Within r2SCAN+rVV10, the (112) surface of KPdPS4 [P42/mnm] (ending in half a plane of P over S) is found to have a specific surface energy of 0.44 J m⁻².